Computed values

Q: What does r²SCAN give for a dilute solid solution of thallium in TiGe (space group Pnma)?
A: The solution energy of Tl relative to its pure element is 2.14 eV, the enthalpy of solution of Tl at saturation is 2.14 eV and the ΔV_rel(Tl) is 10.6 Å^3.